H at the Σ13 (431)[-111] symmetric tilt grain boundary in fcc Cu, substitutional for Cu in the GB plane, 0.98 nm² per solute
functional: DFT-r2SCAN
remark: this method missed its lab check
segregation energy relative to an interstitial site in bulk Cu (negative = favorable segregation): -0.20 eV